DFT results

Within GGA-PBEsol, NTa [P63mc] is found to have a density of states within about 0.2 eV of the Fermi level of 0.210 states/eV per atom and a mean Fermi velocity of 3.202 10⁵ m/s.
Within r2SCAN+rVV10, Pt2Co2SiGe3 [Pm] is found to have a density of states within about 0.2 eV of the Fermi level of 0.175 states/eV per atom.
B2MnNb2 [P4/mbm] (non-spin-polarized) was studied in TPSS, where its density of states within about 0.2 eV of the Fermi level equals 0.588 states/eV per atom.
Within GGA-PBE, Ni2Si3 [P-3m1] (at the lattice parameters of Pt2Si3) is found to have a density of states within about 0.2 eV of the Fermi level of 0.590 states/eV per atom.
In [I4/mmm] was studied in GGA-PBE, where its density of states within about 0.2 eV of the Fermi level equals 0.459 states/eV per atom and its mean Fermi velocity equals 14.38 10⁵ m/s.
Within revPBE, C2Si3 [Cm] (-1.2% uniaxial strain along [100]) is found to have a density of states within about 0.2 eV of the Fermi level of 0.120 states/eV per atom.
Within rev-vdW-DF2, ordered Si0.5Ge0.4Sn0.1 [R3m] (+1.6% isotropic strain within the (0001) plane) is found to have a density of states within about 0.2 eV of the Fermi level of 0.052 states/eV per atom.
Within PW91, CoFe2Rh [P4/mmm] (shear strain of +2.25% between the [100] and [001] directions) is found to have a density of states within about 0.2 eV of the Fermi level of 0.890 states/eV per atom, a mean Fermi velocity of 2.753 10⁵ m/s, a spin polarisation near the Fermi level of -65.21 % and a largest spin moment on one atom of 2.875 μB.
body-centered cubic Ru was studied in LDA, where its density of states within about 0.2 eV of the Fermi level equals 1.815 states/eV per atom and its mean Fermi velocity equals 3.923 10⁵ m/s.
Within GGA-PBEsol, C5Ta3W2 [R-3m] (+3% isotropic strain within the (0001) plane) is found to have a density of states within about 0.2 eV of the Fermi level of 0.405 states/eV per atom, an energy relative to the unstrained cell of 36.42 meV/atom and a mean in-plane stress, positive in tension of 17.16 GPa.
Within GGA-PBEsol, BiO6ScTi2 [R3] is found to have a density of states within about 0.2 eV of the Fermi level of 0.468 states/eV per atom, a spin polarisation near the Fermi level of 71.92 % and a largest spin moment on one atom of 0.746 μB.
Mo2N3Ti [P-6m2] was studied in LDA, where its density of states within about 0.2 eV of the Fermi level equals 0.369 states/eV per atom.
Co4NbW [F-43m] was studied in LAK, where its density of states within about 0.2 eV of the Fermi level equals 0.786 states/eV per atom, its spin polarisation near the Fermi level equals -6.05 % and its largest spin moment on one atom equals 1.803 μB.
Within PW91, ordered Co2Si0.5Ge0.5 [P-6m2] is found to have a density of states within about 0.2 eV of the Fermi level of 0.940 states/eV per atom.
Within GGA-PBE, GaLi3 [Fm-3m] (+1% axial strain along [111] at fixed cross-section) is found to have a density of states within about 0.2 eV of the Fermi level of 0.403 states/eV per atom, a mean Fermi velocity of 8.038 10⁵ m/s, an energy relative to the unstrained cell of 0.311 meV/atom and a uniaxial stress, positive in tension of 0.606 GPa.
Within GGA-PBEsol, CCr2HfN2 [P3m1] is found to have a density of states within about 0.2 eV of the Fermi level of 0.546 states/eV per atom, a spin polarisation near the Fermi level of 48.13 % and a largest spin moment on one atom of 2.176 μB.
Within GGA-PBEsol, ordered Ga0.5In0.5As0.5Sb0.5 [C2/m] (P = 2 GPa) is found to have a density of states within about 0.2 eV of the Fermi level of 0.372 states/eV per atom.
I2N2NbSc [P-6m2] (-1% [0001] uniaxial strain) was studied in PBE+D3(BJ), where its density of states within about 0.2 eV of the Fermi level equals 0.593 states/eV per atom, its energy relative to the unstrained cell equals 0.389 meV/atom and its uniaxial stress, positive in tension equals -0.588 GPa.
Within r²SCAN, LaCd2 [P6/mmm] is found to have a density of states within about 0.2 eV of the Fermi level of 0.728 states/eV per atom and a mean Fermi velocity of 5.137 10⁵ m/s.
A 2D form of FePTe3 (uniaxial strain of +4% in the sheet plane, transverse to the shortest primitive vector, no Poisson relaxation) was studied in WC, where its density of states within about 0.2 eV of the Fermi level equals 0.830 states/eV per atom, its energy relative to the unstrained cell equals 11.49 meV/atom and its uniaxial stress, positive in tension equals 2.236 N/m.
Within PBEsol+D3, InLaN2 [P4/mmm] (P = 3 GPa) is found to have a density of states within about 0.2 eV of the Fermi level of 0.313 states/eV per atom and a mean Fermi velocity of 3.149 10⁵ m/s.
Within GGA-PBE, AlAuGa [F-43m] (+4.5% isotropic strain within the (001) plane) is found to have a density of states within about 0.2 eV of the Fermi level of 0.322 states/eV per atom and a mean Fermi velocity of 10.17 10⁵ m/s.
A sheet of WReSSe3 (+3% biaxial strain in its plane) was studied in GGA-PBEsol, where its density of states within about 0.2 eV of the Fermi level equals 0.523 states/eV per atom, its energy relative to the unstrained cell equals 18.23 meV/atom and its mean in-plane stress, positive in tension equals 3.120 N/m.
B2 HfOs (-2% isotropic strain within the (111) plane) was studied in PW91, where its density of states within about 0.2 eV of the Fermi level equals 0.148 states/eV per atom, its energy relative to the unstrained cell equals 17.21 meV/atom and its mean in-plane stress, positive in tension equals -8.159 GPa.
TiVO4 [I-4m2] was studied in LAK, where its density of states within about 0.2 eV of the Fermi level equals 0.564 states/eV per atom, its spin polarisation near the Fermi level equals 100 % and its largest spin moment on one atom equals 1.064 μB.
Within r²SCAN, AlP2Sb [P-4m2] is found to have a density of states within about 0.2 eV of the Fermi level of 0.308 states/eV per atom and a mean Fermi velocity of 5.199 10⁵ m/s.
Within GGA-PBEsol, L12 TiZn3 [Pm-3m] is found to have a density of states within about 0.2 eV of the Fermi level of 0.769 states/eV per atom, a mean Fermi velocity of 3.657 10⁵ m/s, a shear modulus (Hill average) of 49.35 GPa, a Young's modulus (Hill average) of 129.4 GPa, an elastic constant C11 of 142.5 GPa and an elastic constant C12 of 99.45 GPa.
BiSb [Fm-3m] was studied in r²SCAN (remark: doubtful), where its density of states within about 0.2 eV of the Fermi level equals 0.235 states/eV per atom and its mean Fermi velocity equals 6.912 10⁵ m/s.
Within LDA, β-In2Se3 is found to have a density of states within about 0.2 eV of the Fermi level of 0.132 states/eV per atom.
Within GGA-PBE, MoN2Ti [P-6m2] is found to have a density of states within about 0.2 eV of the Fermi level of 0.347 states/eV per atom and a mean Fermi velocity of 2.070 10⁵ m/s.
B2FeNi [Amm2] was studied in LDA, where its density of states within about 0.2 eV of the Fermi level equals 0.441 states/eV per atom, its mean Fermi velocity equals 3.136 10⁵ m/s, its spin polarisation near the Fermi level equals 6.14 % and its largest spin moment on one atom equals 1.074 μB.
B2 AlNi (-2% [111] uniaxial strain) was studied in r²SCAN, where its density of states within about 0.2 eV of the Fermi level equals 0.388 states/eV per atom and its mean Fermi velocity equals 7.563 10⁵ m/s.